MFM capacitor at 0 V (ferroelectric: Pca21 Hf0.5Zr0.5O2 (111), both electrodes: Rh (111)), 6 cation planes thick, ordered alloy, fcc Rh strained to fit the film, abrupt single-domain model, polarization counted from cubic fluorite, with 1/2 N added for each outermost cation at its top interface, polarized away from the top interface
functional: r²SCAN+rVV10
remark: not checked against measurements; includes any change in the interface's reconstruction
energy change from the stoichiometric interface (relative to N2 at 0 K, uncorrected): 0.01 eV per N added

short-circuited TaN(111)/Pca2_1-Hf0.5Zr0.5O2(001)/TaN(111) heterostructure with each electrode terminated by its Ta plane, 8 cation layers thick, ordered alloy, rock-salt TaN strained to match the film, abrupt interfaces, single domain, polarization referenced to cubic fluorite, 1/2 extra N per outermost cation at the top interface, polarization pointing toward that interface
functional: spin-polarized r²SCAN+rVV10 on geometries relaxed without spin
remark: not checked against measurements; an electrode reconstructed; the film became distorted at an interface; an electrode reconstructed in the reference capacitor; includes any change in the interface's reconstruction
energy change from the stoichiometric interface (relative to N2 at 0 K, uncorrected): -3.29 eV per N added